Crystal  Space group  Method  Result  experimental value
NbZn$_{2}$Al  P4/mmm  r2SCAN  density 6.93 g/cm³; energy above competing phases -26 meV/atom; cohesive energy 3.57 eV/atom; states at Fermi level 0.21 per eV per atom  -
perovskite SmVO$_{3}$  -  r²SCAN+U  density 7.12 g/cm³  density 7.03 g/cm³ (perovskite, from unit-cell volume)
potassium tungstate  C2/m  r2SCAN  density 4.24 g/cm³; energy above competing phases -105 meV/atom; cohesive energy 5.38 eV/atom  density 4.208 g/cm³ (monoclinic)
CrTeCl  Pmmn  r²SCAN+rVV10  density 4.87 g/cm³; energy above competing phases 41 meV/atom; cohesive energy 3.44 eV/atom; states at Fermi level 0.21 per eV per atom  -
ScGa  Pm$\bar{3}$m  r2SCAN  density 5.11 g/cm³; cohesive energy 4.06 eV/atom; states at Fermi level 0.396 per eV per atom  -
chalcopyrite magnesium germanium phosphide  -  r2SCAN  density 2.99 g/cm³; energy above competing phases 4 meV/atom; cohesive energy 3.49 eV/atom  MgGeP2 (sphalerite, F-43m): density 2.92 g/cm³ (298 K, X-ray)
ScPdSb  P6$_{3}$/mmc  r2SCAN  density 7.42 g/cm³; cohesive energy 4.45 eV/atom; states at Fermi level 0.391 per eV per atom  -
thortveitite-type indium disilicate  -  r2SCAN  density 5.01 g/cm³; energy above competing phases -22 meV/atom; cohesive energy 5.60 eV/atom  density 5112 kg/m³
Mg2NbN3  C2/c  r2SCAN  density 4.14 g/cm³; energy above competing phases -165 meV/atom; cohesive energy 5.28 eV/atom  -
V$_{3}$Co$_{3}$Ga$_{2}$  R3m  r2SCAN  density 7.94 g/cm³; energy above competing phases 67 meV/atom; cohesive energy 4.48 eV/atom; states at Fermi level 0.36 per eV per atom  -
Co$_{4}$Ga$_{3}$Ge  R3  r2SCAN  density 8.83 g/cm³; energy above competing phases 49 meV/atom; cohesive energy 4.01 eV/atom; states at Fermi level 0.77 per eV per atom  -
NiCoS$_{4}$  P2$_{1}$/c  r2SCAN  density 4.63 g/cm³; energy above competing phases 7 meV/atom; cohesive energy 3.97 eV/atom; states at Fermi level 0.16 per eV per atom  -